According to linear response in r2SCAN, TaNbC [P3m1] has an electron-phonon mass enhancement parameter λ at the r2SCAN level of 0.20.